DFT results

Task: estimate the GAM result for BaSrPbV2O8 (space group No. 160) (remark: doubtful: the cell and its end members may not have kept one structure).
Answer: energy of mixing from Ba2SrV2O8 and SrPb2V2O8 in the R-3m structure -3.251 meV/atom